First-principles data

We ran DFT-LDA on a neutral Sn self-interstitial in TiSnPt2Se8 in C2/m (24-atom host supercell, chemical potentials taken from the elemental phases) (remark: doubtful: it includes the strain energy of another functional's geometry) and found that its energy of formation is 0.08 eV.

When the Pd8Au(100) surface in I4/mmm (thickness t = 12.4 Å) is calculated with r2SCAN meta-GGA, the mean nearest-neighbour (NN) spacing is 2.722 Å, the film thickness (nucleus to nucleus) is 10.94 Å and the minimum nearest-neighbour distance is 2.678 Å.

When LaHfNbN3 in P2_1/m is calculated with SevenNet-l3i5 (machine-learned potential), the K_0 is 195 GPa.

When TaW2Mo8 in C2/m is calculated with DFT (PBEsol), the DOS near E_F (about ±0.4 eV) is 0.552 states/eV per atom.

When Ti2PbN in R-3m is calculated with HSE06 hybrid DFT, the DOS near E_F (about ±0.4 eV) is 0.446 states/eV per atom.

We ran DFT (PBEsol) on Cu substituting for Si in Mg2SiO4 in Fd-3m (1 in 8) and found that its calculated maximum gap around the Fermi energy is 4.110 eV and its calculated electronic gap between occupied and empty levels is 0.315 eV. Experimentally, undoped Mg2SiO4 (forsterite, Pnma) has a band gap of 8.7 eV (300 K, normal-incidence specular reflectance).

We ran DFT (PBEsol) on a neutral Sb vacancy in CrPt6Sb in P4/mmm (32-atom cell) (remark: doubtful) and found that its total spin moment per cell is 11.65 μB.

We ran r2SCAN+SOC on the SrAgCu2Sb2(10-10) surface in P-3m1 (thickness t = 15.2 Å) and found that its DOS near E_F (about ±0.2 eV) is 0.421 states/eV per atom.